* the gas-phase dissociation BCl2(NEtMe) → BCl2 + NEtMe: B2GP-PLYP-D3(BJ)//ωB97X-D3(BJ) (remark: not checked against measurements) bond dissociation energy at 0 K 5.32 eV
* the gas-phase dissociation MoO2(Me-amd)2 → MoO2(Me-amd) + Me-amd, Me-amd: N,N'-dimethylacetamidinato: B2GP-PLYP-D3(BJ)//ωB97X-D3(BJ) (remark: not checked against measurements) bond dissociation energy at 0 K 3.25 eV